* SrLaTi2O6 [Imm2, orthorhombic]: r2SCAN+U largest atomic moment 0.36 μB, magnetisation 0.10 T, size of the spin polarisation at Fermi level 100 %, lead of parallel spins over the best other order 9 meV per magnetic atom
* EuVO3 [Pnma]: DFT-PBE largest atomic moment 6.43 μB, magnetisation 0.00 T, size of the spin polarisation at Fermi level 0.0 %, lead of parallel spins over the best other order -12 meV per magnetic atom
* ZnMn4S5 [I-4m2, tetragonal]: r2SCAN+rVV10 largest atomic moment 4.09 μB, magnetisation 0.00 T, lead of parallel spins over the best other order -194 meV per magnetic atom
* SrCrHO2 [P3_121, trigonal]: DFT-PBE largest atomic moment 2.06 μB, magnetisation 0.00 T, lead of parallel spins over the best other order -166 meV per magnetic atom
* NiMnI [P4/nmm, tetragonal]: r2SCAN+rVV10 largest atomic moment 4.02 μB, magnetisation 0.00 T, size of the spin polarisation at Fermi level 0.0 %, lead of parallel spins over the best other order -63 meV per magnetic atom
* NaMnZnSb2 [P3m1, trigonal]: DFT-r2SCAN largest atomic moment 4.08 μB, magnetisation 0.36 T, size of the spin polarisation at Fermi level 62 %, lead of parallel spins over the best other order 12 meV per magnetic atom
* Sr2Mn2ZnP2O2 [I4/mmm, tetragonal]: DFT-r2SCAN largest atomic moment 3.72 μB, magnetisation 0.00 T, lead of parallel spins over the best other order -566 meV per magnetic atom
* ReCl4 [P-1, triclinic]: r2SCAN+rVV10 largest atomic moment 1.24 μB, magnetisation 0.00 T
* KLaCoO3 [P4/mmm, tetragonal]: r2SCAN+U largest atomic moment 1.74 μB, size of the spin polarisation at Fermi level 47 %
* MgMn2Ni3Si3 [Pnma, orthorhombic]: DFT-r2SCAN (remark: the magnetic order is undecided) largest atomic moment 3.41 μB, magnetisation 0.66 T, size of the spin polarisation at Fermi level 15 %, lead of parallel spins over the best other order 2 meV per magnetic atom
* YMn4Cu4Al4 [I4/mmm]: DFT-r2SCAN largest atomic moment 3.44 μB, lead of parallel spins over the best other order -246.4 meV per magnetic atom
* Fe3IrF12 [R-3c]: r2SCAN+U largest atomic moment 4.06 μB, magnetisation 0.00 T, lead of parallel spins over the best other order -79 meV per magnetic atom
* ZnMnTiO4 [Imma, orthorhombic]: r2SCAN+U largest atomic moment 4.13 μB, magnetisation 0.00 T, lead of parallel spins over the best other order -34.5 meV per magnetic atom
* RbCoO2 [Pna21]: DFT-HSE06 largest atomic moment 2.80 μB, magnetisation 0.00 T, lead of parallel spins over the best other order -244 meV per magnetic atom
* TaCoIr6 [Fm-3m]: DFT-r2SCAN largest atomic moment 2.30 μB, magnetisation 0.00 T, size of the spin polarisation at Fermi level 0.0 %, lead of parallel spins over the best other order -119 meV per magnetic atom
* MgMn2GaN [P4/mmm, tetragonal]: DFT-r2SCAN largest atomic moment 3.26 μB, magnetisation 0.00 T, size of the spin polarisation at Fermi level 0.0 %, lead of parallel spins over the best other order -32 meV per magnetic atom
* CrRu [Pm-3m, cubic]: DFT-r2SCAN largest atomic moment 2.55 μB, magnetisation 0.00 T, size of the spin polarisation at Fermi level 0.0 %, lead of parallel spins over the best other order -20 meV per magnetic atom
* Ga2AlCrO6 [Cmc21]: r2SCAN+U largest atomic moment 2.41 μB, magnetisation 0.00 T, lead of parallel spins over the best other order -8 meV per magnetic atom
* MgMn3C4 [P-43m, cubic]: DFT-r2SCAN largest atomic moment 2.21 μB, magnetisation 0.81 T, size of the spin polarisation at Fermi level 27 %, lead of parallel spins over the best other order 123 meV per magnetic atom
* Li3Ti2O5 [Cm, monoclinic]: r2SCAN+U (remark: the magnetic order is undecided) largest atomic moment 0.57 μB, magnetisation 0.00 T, lead of parallel spins over the best other order -1 meV per magnetic atom
* RbGdPt6Be2 [P6/mmm, hexagonal]: DFT-r2SCAN largest atomic moment 7.02 μB, magnetisation 0.39 T, size of the spin polarisation at Fermi level 7 %, lead of parallel spins over the best other order 0.0 meV per magnetic atom
* Mg6RuO8 [Fm-3m, cubic]: DFT-r2SCAN largest atomic moment 1.15 μB, magnetisation 0.00 T
* Sr2FeInO5 [Ima2, orthorhombic]: DFT-r2SCAN largest atomic moment 3.75 μB, magnetisation 0.00 T, lead of parallel spins over the best other order -197 meV per magnetic atom
* chalcopyrite AgFeSe2 [I-42d]: r2SCAN+rVV10 largest atomic moment 3.43 μB, magnetisation 0.00 T